DFT results

CoPtSe4 [C2/m] by HSEsol -> density of electronic states g(E) within roughly 0.4 eV on either side of the Fermi level 0.242 states/eV per atom
C6H5I2N [P2_12_12_1], -1% equibiaxial strain in (010) by r2SCAN+D3(BJ)-ATM (remark: doubtful) -> electron band mass 2.07 m_0
Rb2LiGaF6 [Fm-3m] by PBEsol -> calculated energy band gap 6.3 eV
MgCu2-type ErAl2, +0.8% equibiaxial strain in (001) by PBEsol -> calculated energy band gap 0.0 eV
Zr7Mn2 [C2/m] by PET-OMat-S (machine-learned potential) -> lowest Γ-point phonon frequency excluding acoustic modes (imaginary reported as negative) 50.44 cm⁻¹
Nb4Co3Ni [Amm2] by HSE12s -> density of electronic states g(E) within roughly 0.2 eV on either side of the Fermi level 0.726 states/eV per atom
C8H4N2S2 [P2_1/c], under 4 GPa by rVV10 (remark: without LO-TO splitting) -> maximum zone-center phonon frequency (no LO-TO splitting) 3164 cm⁻¹
Ba2AlAgO4 [P4/mmm] by PBEsol -> elastic constant C33 167.5 GPa, elastic constant C44 26.67 GPa, Hill-averaged Poisson ratio 0.315, longitudinal wave velocity of the polycrystalline aggregate 4.984 km/s, vt (polycrystal) 2.591 km/s, elastic-constant Debye temperature TD 347.3 K
Cd3SnSSe3 [Cm], using the Pb3SnSSe3 cell parameters by PBEsol -> average distance from each atom to its closest neighbor 2.647 Å, mean bond length between the Cd site and its 6 nearest neighbours 2.977 Å
Cd5HgSSe5 [P3m1] by LDA -> ΔEf -0.5 eV/atom
CrTiTaC3 [Imm2] by PBEsol -> atomic volume 10 Å3/atom
Ta2PdSb3 [P-4m2] by PBEsol -> bulk modulus B 147 GPa